Computed values

- NbPdSi (P-62m): MACE-MPA-0 (machine-learned potential) E$_f$ -0.65 eV per atom
- Rh2ZnAl (Fm-3m), -1% uniaxial strain along [001]: DFT-PBEsol (remark: without LO-TO splitting) highest Γ-point phonon frequency 309 cm-1